DFT results

| Formula | Case | Functional | Remark | Core-level In 3d binding-energy shift (relative to its element's mean in the defect-free film) [eV] |
|---|---|---|---|---|
| a-InGaZnO4 | In atom (with a share of the trapped electrons; neighbours O at 2.12, 2.14, 2.27 and 2.44 Å; nearest metal In at 2.81 Å; 1.73 Å from the defect) at an O vacancy (charge 0; the missing O was bonded to 2 In and 1 Zn; nearest metals In at 1.7 Å, In at 2.0 Å, Zn at 2.6 Å, Ga at 3.4 Å and Ga at 3.7 Å) | HSE06 ΔSCF on r²SCAN geometries | not checked against measurements; a learned potential made the glass | -0.23 |